Computed values

Crystal & Symmetry & System & Theory & Result & expt. \\
\hline
CuPt-ordered GaP$_{0.5}$As$_{0.5}$ & - & +1.5% equibiaxial strain in (11$\bar{2}$0) & GW (G0W0 from PBE) & computed band gap 1.59 eV & unstrained GaP0.5As0.5 (alloy, F-43m): band gap 2.05 eV \\
Be$_{2}$BiI & #156 & - & LDA & formation energy 0.32 eV per atom & - \\